Q: What does r²SCAN+rVV10 give for the reaction Zn-O + NH3 → Zn-NH2 + H-O of one molecule with one Zn-O bond in InGaZnO₄ (amorphous) (typical site, 1.97 Å Zn–O bond between the attacked Zn (bonded to 5 O) and the leaving O (bonded to 1 Ga, 1 Zn and 1 In, at 99° and 126° to the bond)) (remark: a learned potential made the glass; other bonds change too)?
A: The change in zero-point energy on forming the prereaction complex from the gas-phase molecule and the empty glass is 0.13 eV.